Calculated properties

[PBEsol] V4PdZn (P4/mmm), on the lattice of V4NiZn: calculated band gap = 0.00 eV